Computed values

When a Wulff-shaped particle of brookite (Pbca) TiO2 (with water at a chemical potential of -1.0 eV from a free molecule's energy at 0 K, from bulk and surface energies alone) is calculated with LDA on r2SCAN+rVV10 geometries (remark: the same calculation in r2SCAN+rVV10 missed its lab check; probably wrong, as the bulk phases come out in the wrong order), the equivalent sphere diameter above which it is more stable than the rutile (P42/mnm) phase (at that phase's density) is 13 nm.